First-principles data

formula, space group, system, functional, result, expt.
Sr6Cr2Ge3MoO18, P-3m1, -, DFT-HSE06, calculated band gap 2.22 eV, -
Al2Te5, C2/c, -, rev-vdW-DF2, formation energy -0.30 eV per atom, -
WPt3, C2/m, (112) surface, DFT-r2SCAN, work function 5.39 eV, -
Ta4Ir5Ga, P2/m, -, DFT-r2SCAN, density 18.73 g/cm³; energy above competing phases 76 meV/atom; cohesive energy 7.61 eV/atom; states at Fermi level 0.62 per eV per atom, -
Hf16O31Te, P1, -, DFT-r2SCAN, magnetic moment 0.00 μB per atom, -
B3 beryllium selenide, -, -, diffusion Monte Carlo on cohesion (with LDA's fixed nodes), cohesive energy by diffusion Monte Carlo 3.96 eV per atom, "cohesive energy 725 kJ/mol, or 3.76 eV per atom (heats of formation)"
ZrCoZn2, I4/mmm, -, DFT-r2SCAN, largest atomic moment 1.72 μB; magnetisation 0.00 T; size of the spin polarisation at Fermi level 0.00 %; lead of parallel spins over the best other order -164 meV per magnetic atom, -
BaSnTe2, R-3m, -, r2SCAN+rVV10, density 5.64 g/cm³; energy above competing phases 73 meV/atom; cohesive energy 3.80 eV/atom, -
CdGa32Al3N36, P3m1, -, DFT-r2SCAN, energy above competing phases 39 meV/atom; states at Fermi level 0.06 per eV per atom, -
ordered In7Hf3.5Zr6.5N15, Pm, -, DFT-r2SCAN, magnetic moment 0.00 μB per atom, -
tin monophosphide (SnP), P-3m1, -, r2SCAN+rVV10, density 4.88 g/cm³; cohesive energy 3.48 eV/atom; states at Fermi level 0.088 per eV per atom, "SnP (GeP type, tetragonal, I4mm): density 5.68 g/cm³ (high-pressure phase quenched to ambient, powder X-ray diffraction)"
Ti2BiO, Cmmm, -, DFT-r2SCAN, formation energy -1.42 eV per atom, -
Y7Ni4Sb3Te6, P31m, -, r2SCAN+rVV10, density 6.04 g/cm³; energy above competing phases 35 meV/atom; cohesive energy 4.93 eV/atom, -
La6PdGa2, P-62m, -, DFT-r2SCAN, shear modulus 16 GPa; Young's modulus 44 GPa, -
orthorhombic calcium titanium trioxide, -, -, DFT-PBEsol, magnetic moment 0.00 μB per atom, -
Mn3O2(TeO3)2, C2/m, -, r2SCAN+U+rVV10, shear modulus 33 GPa; Young's modulus 84 GPa, -